MoSi2-type Al₂Fe (No. 139) by r²SCAN, under hydrostatic pressure → bulk modulus under hydrostatic pressure 125 GPa
β-Ge₃N₄ (No. 176) by r²SCAN, under hydrostatic pressure → bulk modulus under hydrostatic pressure 199 GPa